crystal & system & theory & remark & segregation energy at the most stable site, relative to an interstitial site in bulk Cu (negative = favorable segregation) [eV] \\
\hline
C at the coincidence interface of Cu(111) with two sheets of 2H-MoS2 & one solute atom per 1.04 nm², matched at 19:12 surface cells, rotated by 6.6°, MoS2 strained by -0.2% and -0.2% & RPBE+D4 & not checked against measurements; an idealized interface, with no sites tried inside the MoS2 & -0.22 \\